- Ag2MnCr2Se6 (space group C2/m, no. 12): r²SCAN shifted to the HSE06 gap long-wavelength index of refraction 4.03, high-frequency dielectric constant 16.2, refractive index at 589 nm 3.70, long-wavelength birefringence 0.753, birefringence value (Δn) at λ = 589 nm 0.279, E_onset (direct absorption, α = 1/μm) 0.57 eV
- RbTlNpSe3 (space group P21/m): r²SCAN+rVV10 shifted to the HSE06 gap long-wavelength index of refraction 2.55, high-frequency dielectric constant 6.52, refractive index at 589 nm 2.96, long-wavelength birefringence 0.287, birefringence value (Δn) at λ = 589 nm 0.561, E_onset (direct absorption, α = 1/μm) 1.89 eV